Computed values

1. C3A (Ca3Al2O6) (I4/mmm), valence-band holes: r²SCAN + SOC (PF/τ)_max (300 K) 6.2 ×10¹⁰ W/(m K² s), (PF/τ)_max (600 K) 14 ×10¹⁰ W/(m K² s), (PF/τ)_max (900 K) 26 ×10¹⁰ W/(m K² s)